First-principles data

Crystal & Symmetry & Functional & Modulus of rigidity [GPa] & E [GPa] \\
\hline
Os$_{2}$TiSi & Fm$\bar{3}$m, no. 225 & DFT-r2SCAN & 156 & 400 \\
Rb$_{4}$SeS$_{5}$ & Pmc2$_{1}$, no. 26 & r2SCAN+rVV10 & 11 & 27 \\
Mg$_{3}$VS$_{4}$ & Cmmm, no. 65 & DFT-r2SCAN & 59 & 142 \\
CuP$_{15}$ & P2$_{1}$/c, no. 14 & DFT-r2SCAN & 16 & 39 \\
GaAlN$_{2}$ & Cmmm, no. 65 & DFT-r2SCAN & 101 & 257 \\
Cs$_{2}$MgF$_{4}$ & I4/mmm, no. 139 & DFT-r2SCAN & 19 & 48 \\
Ni$_{5}$IrTe$_{4}$ & Pm, no. 6 & DFT-r2SCAN & 33 & 87 \\
Ca$_{3}$TaSi$_{2}$B$_{3}$O$_{14}$ & P321, no. 150 & DFT-r2SCAN & 84 & 211 \\
Ba$_{2}$C$_{7}$O & C2/m, no. 12 & DFT-r2SCAN & 54 & 136 \\
Al$_{4}$Ge$_{9}$SiO$_{26}$ & P$\bar{1}$, no. 2 & r2SCAN+rVV10 & 150 & 378 \\
YZr$_{2}$N$_{3}$ & P$\bar{3}$m1, no. 164 & DFT-r2SCAN & 158 & 385 \\
orthorhombic lead hafnium oxide & Pbam, no. 55 & r2SCAN+rVV10 & 81 & 205 \\